Calculated properties

compound, space group, case, method, remark, result
3-atom cluster of rhenium on an α-cristobalite SiO2(101) slab terminated with 4.9 single silanols nm⁻², -, -, r2SCAN+rVV10, "this method missed its lab check; reactions weren't searched for, so a lower one may exist", "energy of a form that breaks surface bonds, relative to the lowest intact form -2.21 eV"
yttrium aluminum garnet (Al5O12Y3), -, strontium replacing yttrium (Sr_Y), r2SCAN, this charge state isn't settled, Bader charge of the Sr atom (defect charge +3) 1.62 e
Ag on one Si site 2.7 Å below the Si-terminated hexagonal MoSi2(10-11) surface, -, -, RPBE on rescaled rev-vdW-DF2 geometries, the same calculation in rev-vdW-DF2 missed its lab check on pure metals, "substitution energy (Ag taken from solid Ag, Si returned to solid Si) 2.37 eV; segregation energy (from the like site 4.5 Å deep, negative if this site is favored) -0.22 eV"
"bare WC(0001), ending in W", -, "ordered monolayer of the thiol C6H6S (R-SH → RS* + ½ H2, R = phenyl), packing density 3.42 molecules/nm², 1 per supercell", rev-vdW-DF2, "not checked against measurements; a ring has leant over, and binds through its carbons", "reaction energy per molecule (from the uncoated surface and the gas, negative if favourable) -2.98 eV; reaction energy per area (from the uncoated surface and the gas, negative if favourable) -10.2 eV/nm²"
"near-interface V_O, amorphous SiO2 on 1L MoS2", -, "2-coordinated site (all Si) in amorphous SiO2, 6.5 Å away from interface 2", HSE06+D3(BJ), one site in one model, "net spin moment (charge state +1) 1 μB; shortest distance across the vacancy, Si-Si (charge state +1) 4.18 Å; largest Hirshfeld spin of one atom, on Si (charge state +1) 0.67 μB"
B-Nb2O5, C2/c, gold replacing niobium (Au_Nb), r2SCAN with HSE06 band edges, such peaks were too low in GaN, emission peak if radiative (hole capture at charge -2) 1.37 eV
fluorinated monoclinic HfO2(001) surface with 7.6 bridging F atoms per nm², -, "Cl atom (bonded to Al, and to Hf of the surface; one of 2 alike) of intact adsorbed AlCl3, surface coverage 0.95 nm⁻²", r2SCAN+rVV10, "one of several forms of this termination; the surface is metastable, as it has a lower form", bond length Cl-Al 2.19 Å; bond length Cl-Hf (to the surface) 2.97 Å; height above the adsorbate-free surface's top heavy atom 1.6 Å
"Si0.5Ge0.5(100)-(2×1), with one Cl on each dimer atom, after adsorbing 13.1 O per nm²", -, 1.23 nm² cell, r2SCAN+rVV10, "a rebuilt layer, which a real surface needn't reach; from a provisional projection; one random arrangement of the alloy", mean ICOHP of the intact back bonds to Ge before the modification (lifted surface Si bonded to 3 O of the added atoms) -5.36 eV; mean ICOHP of the intact back bonds to Ge after the modification (lifted surface Si bonded to 3 O of the added atoms) -5.73 eV
"monolayer SnSSe on monolayer GaSe, S-Sn-Se from the bottom, in AbbA BaC stacking", -, "stacking written from the bottom layer up, anion sites capitalized, lattice mismatch fully accommodated by strain", optB86b-vdW, not checked against measurements; sensitive to the choice of valence shells, interlayer spacing between the facing atomic planes 3.076 Å
"C-doped GaSb (F-43m, 2.7×10²⁰ cm⁻³, 1.56% of Sb sites substituted)", -, "regular array of uncharged dopant atoms, r2SCAN+rVV10-optimized cell of the undoped host, spin-orbit effects omitted", r2SCAN, not checked against measurements, energy of the conduction valley at L relative to the band edge (undoped host) 0.194 eV; change on doping in the energy of the conduction valley at L relative to the band edge 0.066 eV; energy of the conduction valley at 0.81 of the way from Γ to X relative to the band edge (undoped host) 0.558 eV; change on doping in the energy of the conduction valley at 0.81 of the way from Γ to X relative to the band edge 0.107 eV
rutile SnO2(110) fluorinated to a coverage of 9.3 F atoms/nm², -, "ligand transfer F* + Sn(acac)2 → acac* + SnF(acac), which hands acac to a top Sn atom (originally bonded to 5 O and 1 F), 1.29 nm² slab cell", r2SCAN+rVV10, this method missed its lab check on barriers; a higher saddle may lie on the way; a lower path may exist; a structure isn't fully relaxed; crowded by its periodic images; its electronic state is in doubt; sensitive to the slab's thickness; the saddle may be that of another motion, activation barrier (from the adsorbed state) 3.04 eV; transition-state energy (relative to the separated reactants) -0.75 eV; reverse barrier (from the adsorbed products) 0.64 eV
reaction SiHN(C(CH3)(NCH3))(CH3)* → SiN(C(CH3)(NCH3))(CH3)* + H* on Ni/Si-terminated NiSi(010) (axes b < a < c), -, -, rev-vdW-DF2, -, Si-H distance in the transition state (breaking bond) 1.72 Å; magnitude of the transition state's imaginary frequency (rigid slab) 753 cm-1; net Bader charge on the adsorbate in the transition state -1.08 e; zero-point correction to the forward barrier -0.11 eV
clean Si0.25Ge0.75(001)(2×1), -, "band of the rock of AsH2 bonded to Si (one mode per cell) at the reacting site after the step AsH3(g) → AsH2* + H* (at the two atoms of one dimer (bare Si and bare Si)), 2.5 nm² per periodic cell", rev-vdW-DF2, the product may have lower forms, harmonic wavenumber 604 cm-1
amorphous In-Zn oxide (In:Zn = 1:3), -, "O atom (neighbours Zn at 1.94 Å (which has 4 O), Zn at 1.96 Å (4 O), In at 2.10 Å (5 O), Zn at 2.15 Å (4 O)), defect-free, quenched sample 6, 1 eV broadening, energy scale calibrated to ZnO's measured peak", r2SCAN with a full core hole, such values missed their lab check; a learned potential made the glass, onset of the O K-edge absorption (where the cross-section reaches 0.25 Mb) 531.87 eV; centroid of the O K-edge absorption (over 528 to 548 eV) 538.52 eV; peak energy of the O K-edge absorption (1st of 3 peaks) 534.9 eV; peak energy of the O K-edge absorption (2nd of 3 peaks) 537.1 eV; peak energy of the O K-edge absorption (3rd of 3 peaks) 541.0 eV
bare Al(111), -, "C atom (in C11H10Co2O5; bonded to 2 C and 2 Co) of the adsorbed product of the step CCTBA → CO* + C11H10Co2O5* (CCTBA dissociates at its Co-C bond), coverage 0.91 per nm²", r2SCAN ΔSCF on r2SCAN+rVV10 geometries, "not checked against measurements; the product may have lower forms; a charge-transfer final state, so the main line may lie higher", "core-level C 1s binding-energy shift (relative to C bonded to 2 C and 2 Co in gaseous CCTBA, after adding the adsorbate-free surface's work function) -2.00 eV; final-state (screening) part of the C 1s shift (relative to C bonded to 2 C and 2 Co in gaseous CCTBA, after adding the adsorbate-free surface's work function) -2.02 eV"
"HF-adsorbed anatase TiO2(001) (7.0 HF/nm², initially bare)", -, "removal of one surface atom as TiF4(g), 1.28 nm² slab cell", rev-vdW-DF2//r2SCAN+rVV10, "not checked against measurements; a rebuilt layer, which a real surface needn't reach; an upper bound; the starting surface has a lower form", "removal energy (at the easiest site found, with any ligands taken from the surface) 3.81 eV"